First-principles data

The Pt_Pd^× defect (site 3 of 5) in Bi3 Pd12 Pt1 in P4/mmm (pure-element reservoirs, 32-atom supercell) was studied in PBEsol, where its formation enthalpy equals 0.4 eV.
Within r²SCAN, the Ga_Sn^× defect (site 2 of 3) in Ga1 Mg3 Sn4 Sr2 in P-4m2 (pure-element reservoirs, 30-atom supercell) (remark: doubtful) is found to have a formation enthalpy of 0.2 eV.